First-principles data

DFT (r2SCAN) run on Y3MgAl (space group Cmcm) finished: average Y Bader charge = 0.95 e, average Mg Bader charge = -0.07 e, average Al Bader charge = -2.62 e